Compound  Symmetry  Case  Functional  Remark  Result
the aqueous cleavage of the Si-Sn bond of SiF3-SnH3 (a cluster model of SiGeSn) by F⁻  -  3 further explicit waters, etchant at 1 mol/L, associative path  r²SCAN-D4/SMD//B3LYP-D4  this method missed its lab check; no saddle was found, so a constrained structure stands in for it  Gibbs energy of the first transition state relative to the separated reactants (Si-F forms, 25 °C) 26.3 kJ/mol
aqueous cleavage of the Ge-Si bond of GeH-Si at a corner of a ten-atom cage cut from silicon and capped with H, as on a (111) face, with Si elsewhere (a cluster model of SiGe) by HF2⁻  -  3 further explicit waters, etchant at 1 mol/L, direct path with no adduct  r²SCAN-D4/SMD//B3LYP-D4  this method missed its lab check; the change with temperature is unreliable; ωB97M-V's barriers for Ge and SiGe are far above those from measured etch rates  log10 of the Eyring rate per bond in s⁻¹ (80 °C, 1 mol/L of etchant) -13.4
gaseous TaCl5(py)  -  name: pentachloro(pyridine)tantalum  ωB97X-D3(BJ)  -  zero-point energy 2.699 eV
In-for-Al substitution at the (10-10) 180° domain wall of wurtzite-structure AlN  -  the zigzag inversion boundary IDB*, charge 0, one defect per 185 Å² of wall  r²SCAN on r²SCAN+rVV10 geometries  not checked against measurements  binding energy to the wall (positive if they attract) 0.011 eV; size of its energy difference between the two domains 0.000 eV
gas-phase dissociative electron attachment e⁻ + SeMe(SH) → Se(SH)⁻ + CH3  -  -  CCSD(T)//ωB97X-D3(BJ)  not checked against measurements  thermochemical threshold energy at 0 K 0.40 eV
reactant-side complex (gas-phase oxidative addition, Rh(CH2CHCH2)(CO) + H2O → RhH(CH2CHCH2)(OH)(CO))  -  singlet  PBE0-D3(BJ)//ωB97X-D3(BJ)  not checked against measurements  enthalpy at 298 K relative to the separated reactants -63.4 kJ/mol
InGaZnO4 (amorphous, low density, 5.53 g/cm³)  -  O atom (bonded to 1 In, 1 Ga and 1 Zn; 3.65 Å from the defect) at an O vacancy (charge +2; the missing O was bonded to 1 Ga and 2 Zn; nearest metals Zn at 2.3 Å, Ga at 2.3 Å, Ga at 3.0 Å, Zn at 3.2 Å and Ga at 3.8 Å)  LAK on r²SCAN geometries  such values missed their lab check; a learned potential made the glass; includes a lasting rearrangement of the glass  quadrupole coupling C_Q of ¹⁷O 3.50 MHz
[Ti(C5H7O2)(OH)3(H2O)] species in an aqueous medium  -  distorted octahedral, singlet, ligand bound by 2 carbonyl O; ligand, in any protonation state: acetylacetonate  B3LYP-D4/C-PCM with no outer waters  -  highest harmonic wavenumber 3828 cm-1
amorphous SiO2 with 4.1 OH per nm²  -  reaction O-[C4H12NSi]* + RuCp2 → O-Ru(C5H5)* + [C4H12NSi]C5H5 (RuCp2 = bis(cyclopentadienyl)ruthenium) at a full inhibitor layer of bis(dimethylamino)dimethylsilane (bound by SiMe2(NMe2)2 + H* → SiC4H12N* + C2H7N; 2.1 per nm²), 1.45 nm² cell, gas at 10 Pa  transition-state theory on HSE06-D3(BJ)//r²SCAN+rVV10  not checked against measurements; a higher saddle may lie on the way; from a constrained structure, not a true saddle; one patch of a glass that a learned potential made; the slab has a lower form; with estimated vibrations  log10 of the rate constant of the reaction from the adsorbed state in s⁻¹ (250 °C) -31.8
β-Si3N4  No. 176  carbon–phosphorus defect pair (CN–PSi), charge -1, spin 1/2, on the N site with 3 Si at a mean 1.74 Å, about Cs symmetry, nucleus: Si with 4 N at 1.71 to 1.74 Å, 5.87 Å from the atom with the most spin, mean of 2 alike  r²SCAN on HSE06 geometries  this charge is never the stable one  net spin on the atom (in its Voronoi cell) 0.007 electrons
the gas-phase abstraction Ru(CH2CHCHCH2)(PhEt) + Cl → Ru(cyclo[C(CHCH3)CHCHCHCHCH])(CH2CHCHCH2) + HCl  -  PhEt: ethylbenzene  ωB97X-D3(BJ)  -  reaction entropy at 298 K and 1 bar 27.8 J/(mol K); zero-point contribution to the reaction enthalpy -19.1 kJ/mol
Zr at the Mo Σ3 (111) symmetric tilt GB with [1-10] tilt axis (bcc)  -  most stable site, one solute atom per 0.69 nm²  r²SCAN  -  shortest Zr-Mo distance from the solute 2.74 Å; Bader charge of the Zr solute 1.29 e; Voronoi volume of the Zr solute 18.6 Å³
decomposition of N(CH3)2* to CH3NCH2* + H* over silicon-terminated C54 TiSi2(111) with additional preadsorbed silicon (8.8 atoms/nm²)  -  1.36 nm² cell  harmonic transition-state theory on optB88-vdW//rev-vdW-DF2  the same calculation in rev-vdW-DF2 missed its lab check on clean surfaces' barriers  log10 of the forward rate constant in s⁻¹ (200 °C) -1.7; log10 of the forward rate constant in s⁻¹ (300 °C) 0.7; log10 of the forward rate constant in s⁻¹ (400 °C) 2.4; log10 of the backward rate constant in s⁻¹ (300 °C, per site at unit coverages) 5.5
(010)-oriented NiSi (Pnma axes, b shortest) with 14.2 fluorine atoms per square nanometer adsorbed on its previously bare surface  -  1.13 nm² cell  rev-vdW-DF2//r²SCAN+rVV10  a rebuilt layer, which a real surface needn't reach; the starting surface has a lower form  work function 6.39 eV; change in work function from the unmodified surface 1.52 eV
zinc-blende SiC (3C, F-43m) containing 7.6×10²⁰ Te atoms/cm³ in place of 1.56% of the Si atoms  -  periodic array of neutral dopants, at the undoped r2SCAN lattice, no spin-orbit coupling  HSE06 on r²SCAN geometries  this method missed its lab check  optical effective mass (undoped host with as many electrons in rigid bands) 0.362 m_e; unscreened plasma energy (undoped host with as many electrons in rigid bands) 2.40 eV
amorphous mixed oxide of indium, gallium and zinc in the atomic proportions 2:1:1  -  O atom (neighbours Ga at 1.84 Å (which has 3 O), Ga at 1.89 Å (4 O), In at 2.18 Å (6 O); 3.28 Å from the defect) at an O vacancy (charge +1; the missing O was bonded to 1 Ga and 2 Zn; nearest metals Ga at 1.8 Å, Zn at 2.0 Å, Zn at 2.8 Å, Zn at 3.0 Å and Zn at 3.3 Å)  LAK on r²SCAN geometries  not checked against measurements; a learned potential made the glass; this form is never the stable one in HSE06  isotropic ¹⁷O hyperfine coupling -45.8 MHz; principal ¹⁷O hyperfine value (smallest in size) -34.9 MHz; principal ¹⁷O hyperfine value (middle in size) -35.1 MHz; principal ¹⁷O hyperfine value (largest in size) -67.5 MHz
the aqueous cleavage of the Sc-N bond of Sc(OH)2(H2O)-NHSc(OH)2(H2O) (a cluster model of ScN) by HF with H3O⁺  -  3 further explicit waters, etchant at 1 mol/L, its parts already together, a path on which the metal first binds the new group  r²SCAN-D4/SMD//B3LYP-D4  this method missed its lab check; includes the metal's uptake of water; the metal may hold too few waters; forms with a further bridge, which can be much lower, were left out  Gibbs energy of the reactant complex relative to the separated reactants (25 °C) -145.0 kJ/mol; Gibbs energy of the first transition state relative to the separated reactants (Sc-F forms, 25 °C) -107.6 kJ/mol; Gibbs energy of the intermediate relative to the separated reactants (with the bond whole and a new group other than water on the metal, 25 °C) -172.6 kJ/mol; Gibbs energy of the product complex relative to the separated reactants (25 °C) -204.2 kJ/mol
scandium impurity at the (10-11)[1-210] symmetric tilt boundary in hexagonal close-packed ruthenium  -  one solute atom per 0.66 nm²  r²SCAN  this method missed its lab check  segregation energy from a substitutional site in bulk Ru (negative if bound) (most stable site) -0.47 eV
fragmentation of gaseous GeH3(OH) into GeH3 and OH⁻ upon electron capture  -  -  CCSD(T)//ωB97X-D3(BJ)  not checked against measurements  thermochemical threshold energy at 0 K 2.50 eV
ScAl3  No. 221  magnesium replacing aluminum (MgAl), rich limits set by the pure elements or spontaneous vacancies, ignoring other compounds  PBEsol on r²SCAN geometries  not checked against measurements  solution energy (Al-rich, Mg from bulk Mg) 0.50 eV; solution energy (Sc-rich, Mg from bulk Mg) -0.13 eV
the reaction CH3N(CH3)CH2CHN(CH3)CH3* → CH3N(CH3)CH2CHN(CH2)CH3* + H* on Si-terminated NiSi2(111)  -  -  optB88-vdW//rev-vdW-DF2  not checked against measurements  reaction energy (each species adsorbed separately) 0.17 eV
gaseous Zn(nPr)  -  name: propylzinc  ωB97X-D3(BJ)  -  Hirshfeld charge on the Zn atom 0.20 e; Hirshfeld charge on the propyl ligand -0.20 e; Hirshfeld spin population on the Zn atom 0.71; Hirshfeld spin population on the propyl ligand 0.29
layer of adsorbed CO on silicon-terminated CoSi2 (111)  -  1.12 nm² cell  rev-vdW-DF2  -  work function (8.1 per nm²) 5.68 eV; mean Bader charge per adsorbate (8.1 per nm²) -0.40 e; work function (9.9 per nm²) 5.83 eV; mean Bader charge per adsorbate (9.9 per nm²) -0.47 e; work function (11.7 per nm²) 5.75 eV; mean Bader charge per adsorbate (11.7 per nm²) -0.50 e
β-Ga2O3  -  nickel replacing gallium (NiGa), on the Ga site with 6 O neighbours at a mean 2.00 Å, net spin 1 μB at charge 0 and 2 μB at charge -1  HSE  a lower electronic state was found; such energies were too low in their lab check  vertical emission energy if radiative (electron capture at charge 0) 1.24 eV; vertical photoionization energy (electron release from charge -1) 3.54 eV
the gas-phase ligand exchange Pt(MeCp)(CH3)3 + Zn(C2H5)2 → Pt(C2H5)(MeCp)(CH3)2 + Zn(C2H5)(CH3)  -  -  ωB97M-V//ωB97X-D3(BJ)  not checked against measurements  reaction enthalpy at 298 K -22.3 kJ/mol; Gibbs energy of reaction at 100 °C and 1 bar -18.2 kJ/mol; Gibbs energy of reaction at 200 °C and 1 bar -17.6 kJ/mol; Gibbs energy of reaction at 300 °C and 1 bar -17.1 kJ/mol; Gibbs energy of reaction at 400 °C and 1 bar -16.7 kJ/mol
initially clean a-Al2O3 after O → 2 F exchange at 0.9 O sites per nm²  -  reaction O(surface) + 2 HF(g) → 2 F(surface) + H2O(g), 1.11 nm² cell  RPA@PBEsol//r²SCAN+rVV10  not checked against measurements; a rebuilt layer, which a real surface needn't reach; one patch of a glass that a learned potential made; the slab may be too thin  mean reaction energy (from zero up to this coverage) -2.96 eV
OH/H-terminated Ge(100)-(2×1) (one of each per dimer, all OH on the same side of the dimer row)  -  Si atom (in C3H9Si; bonded to 3 C, and to O of the surface) of the adsorbed product of the step O-H* + SiMe3(NMe2) → O-SiMe3* + HNMe2, coverage 0.78 per nm²  r²SCAN on r²SCAN+rVV10 geometries  the product may have lower forms  Bader charge of Si (ground state) 2.91 e; Bader charge of Si (with the core hole, counting its charge) 2.22 e; adsorbate's gain of Bader electrons with the core hole (which overstates the charge transfer) 0.24
otherwise H-covered Si(001) with a (2×1) reconstruction  -  reaction Si2H5* + H* → SiH2* + SiH4(g) (elimination from an adsorbed fragment; the group's SiH3 leaves with the other site's H) at neighbouring atoms of two dimers in one row (Si-Si2H5 and Si-H), 2.36 nm² cell  transition-state theory on RPBE//r²SCAN+rVV10  not checked against measurements  log10 of the rate constant of crossing the barrier in s⁻¹ (400 °C) -5.8; log10 of the rate constant of crossing the barrier in s⁻¹ (600 °C) -1.3; log10 of the rate constant of crossing the barrier in s⁻¹ (800 °C) 1.6; log10 of the rate constant of crossing the barrier in s⁻¹ (1000 °C) 3.6
monoclinic ZrO2  -  germanium replacing zirconium (GeZr), in its lowest form at each charge  HSE  the supercell may bias an open shell's anisotropy; not checked against measurements  lowest principal value of the elastic dipole (positive if it expands the crystal) (charge +1, Fermi level at the valence band top) -13.4 eV; middle principal value of the elastic dipole (positive if it expands the crystal) (charge +1, Fermi level at the valence band top) -4.0 eV; highest principal value of the elastic dipole (positive if it expands the crystal) (charge +1, Fermi level at the valence band top) 1.7 eV
rhombohedral MoS2  -  nickel in an interstitial position (Ni_i)  HSE  a lower state may be missing; this method missed its lab check on levels  emission width at 300 K (electron capture at charge +1) 0.23 eV
monoclinic polymorph of HfO2 (space group P21/c)  -  clamped to the polar phase's (011) plane at +3% biaxial strain, in its own lowest orientation  DFT-LDA  not checked against measurements  mean static permittivity (at fixed strain) 19.1; static permittivity normal to the film (at fixed strain, with its long axis at about 45° to the film's normal, its twofold axis in the film's plane and the normal within its obtuse angle) 19.7; mean optical permittivity 5.19; lowest principal static permittivity (at fixed strain) 16.0; middle principal static permittivity (at fixed strain) 20.5; highest principal static permittivity (at fixed strain) 20.6
InAs:C (F-43m, N_C = 6.6×10²⁰ cm⁻³, 3.7% of As sites)  -  periodic array of neutral dopants, at the undoped r2SCAN+rVV10 lattice, no spin-orbit coupling  LAK on r²SCAN geometries  not checked against measurements  shift of the valence band edge on doping (aligned at the host's cores) 0.036 eV; spectral weight kept by the valence band edge 98 %; share of the valence band edge on C 2.4 %; shift of the conduction band edge on doping (aligned at the host's cores) -0.104 eV; spectral weight kept by the conduction band edge 94 %; share of the conduction band edge on C 3.3 %